Calculated properties

harmonic transition-state theory on r2SCAN+rVV10//rev-vdW-DF2 run on CH3N(C)CH2CN(CH3)CH3(a) → CH3N(C)CH2CN(CH2)CH3(a) + H(a) on the Ni(111) facet (remark: the same calculation in rev-vdW-DF2 missed its lab check on barriers) finished: log10 of the forward rate constant in s⁻¹ (200 °C) = 6.0, log10 of the forward rate constant in s⁻¹ (300 °C) = 7.3, log10 of the forward rate constant in s⁻¹ (400 °C) = 8.2, log10 of the backward rate constant in s⁻¹ (300 °C, per site at unit coverages) = 6.1